Calculations on thermal ALD of W on W(110) using W(C6H6)2 and H2 (doses: 10 Pa for 2 s then 100 Pa for 10 s, with 5 s purges) with a mean-field microkinetic model on rev-vdW-DF2 (worse than guessing on published processes) (remark: this model missed its lab check; the model has no sink for the precursor's carbon, so any that stays limits growth; no growth of W, with solid WC favoured; that may be false, as this functional puts deposition too far uphill; the lack of growth may be false, as a ligand can't leave in the model) yield a net W gain per ALD cycle at a substrate temperature of 100 °C of 0.00 atoms/nm².
Calculations on the decomposition of adsorbed SiH2Cl2 to adsorbed SiHCl2 and adsorbed H on silicon-terminated TaSi2(10-12) with 11.8 preadsorbed silicon atoms per square nanometer (1.53 nm² cell) with rev-vdW-DF2 (remark: this method missed its lab check on clean surfaces' barriers) yield a forward barrier E_a,fwd, referenced to the adsorbed reactant of 0.73 eV, a transition-state energy relative to the separately adsorbed products of 1.78 eV and a transition-state level on the energy profile, with the gas-phase reactant as zero of 0.24 eV.
With r2SCAN+rVV10, we obtain for the removal of one surface atom as PdF2(g) on F adsorbed on clean Pd(111), coverage 30.5 nm⁻² (0.79 nm² cell) (remark: not checked against measurements; a rebuilt layer, which a real surface needn't reach; an upper bound; its electronic state is in doubt) a lowest removal energy found among the sites, with any ligands supplied by the surface of 3.74 eV.
With BEEF-vdW on rescaled rev-vdW-DF2 geometries, we obtain for a single Hf_Al defect 5.7 Å beneath the Al-terminated NiAl(100) surface (remark: the same calculation in rev-vdW-DF2 missed its lab check on pure metals; the clean slab may be magnetic) a formation energy of substitutional Hf on the Al site (referenced to the elemental solids) of 0.91 eV.
With DFT-r2SCAN, we obtain for an In atom (with a share of the trapped electrons; neighbours O at 2.18, 2.23, 2.25 and 2.60 Å; nearest metal In at 3.07 Å; 1.58 Å from the defect) at an O vacancy with one H 2.2 Å away (charge -1; as H on metal; the missing O was bonded to 2 In and 1 Zn; the metals nearest to the vacant site are In at 1.6 Å, In at 1.8 Å, Zn at 2.3 Å, In at 3.2 Å and In at 3.3 Å) in a-In-Zn-O (cation ratio In:Zn = 1:1) (remark: a learned potential made the glass; the structure isn't a minimum in HSE06; it may ionize in a larger cell; metals trap two of the electrons, and in HSE06 such forms are almost never as stable as charge +1) an excess s-electron population in the atomic sphere over that of the same atom in the absence of the defect of 0.17.
With DFT-HSE06, we obtain for the (Ge_Si–H_i) defect complex in α-quartz SiO2 (space group P3221) (net spin 0 μB at charge +1 and 1 μB at charge 0) (remark: it has rearranged away from the named sites; one charge is never the lowest (negative U); such energies were too low in their lab check) a vertical luminescence energy for conduction-band electron capture, initial defect charge +1 of 0.47 eV, a Franck-Condon photoionization energy for electron release from charge 0 of 6.06 eV, a vertical transition energy for radiative hole capture, initial charge state 0 of 1.77 eV and a vertical absorption energy for exciting a valence band electron to the defect at charge +1 of 7.35 eV.
With non-spin-polarized r2SCAN+rVV10//rev-vdW-DF2, we obtain for the surface reaction CH3N(CH2)CH2(a) → CH3N(CH)CH2(a) + H(a) over Ni2Al3(10-11) (remark: the same calculation in rev-vdW-DF2 missed its lab check; these minima needn't be the lowest) an E_a,fwd (from the adjacent pre-TS minimum) of 0.387 eV and an activation energy for the back reaction from the local minimum just after the saddle point of 0.209 eV.
With optB88-vdW//rev-vdW-DF2, we obtain for the elementary step CH2CH(CH2)O* + O* → CH2CH(CH)O* + OH* on Ir(100) (remark: the same calculation in rev-vdW-DF2 missed its lab check) an activation barrier from reactants adsorbed at infinite separation of 1.03 eV.
With r2SCAN+rVV10, we obtain for the Pd_Al defect in ordered In0.75Al0.25As (space group P-43m) (an ordered alloy) a closest palladium–arsenic distance, charge state +2 of 2.42 Å and a palladium displacement from the lattice site in the +2 charge state of 0.07 Å.
Calculations on the etch step *GaF2 + *O + HF(g) + H2O(g) → *GaF2-F + *O-H + H2O(g) (HF splitting its H-F bond over GaF2 and O, with H2O as the proton's relay) on beta-Ga2O3(010) bearing 2.9 terminal F/nm² and 8.7 bridging F/nm² after fluorination (at a site with one Ga that starts bonded to F at 1.75, F at 1.99, O at 1.87, O at 1.87 and O at 2.05 Å, 1.37 nm² cell) with HSE06-D3(BJ)//r2SCAN+rVV10 (remark: not checked against measurements; the product is barely a minimum; the surface is metastable, as it has a lower form) yield a reaction energy from separated reactants to adsorbed products of -1.08 eV and a desorption energy of the gas-phase product of 0.70 eV.
Calculations on polar orthorhombic (Pca21) ZrO2 with Ba on 6.25% of the cation sites and compensating vacancies on 3.12% of the O sites (clamped to the polar phase's (001) plane at 0% biaxial strain, in its own lowest orientation, one quasi-random Zr30Ba2O62 cell) with r2SCAN+rVV10 (remark: not checked against measurements) yield a shortest lattice parameter of the pseudocubic cell of 5.056 Å, an intermediate edge length of the pseudocubic cell of 5.143 Å and a largest pseudocubic lattice parameter of 5.315 Å.
With DFT-r2SCAN, we obtain for an O atom (bonded to 3 Ga; 2.85 Å from the defect) at interstitial H (charge -1; as H on metal; nearest metals Zn at 1.6 Å, Ga at 1.9 Å, Ga at 2.9 Å, Ga at 2.9 Å and Ga at 3.0 Å) in amorphous Ga-Zn oxide (Ga:Zn = 2:1) (remark: such values missed their lab check; a learned potential made the glass; usually not the lowest form at this charge) a NQCC C_Q for ¹⁷O of 5.23 MHz and an EFG asymmetry parameter η of 0.41.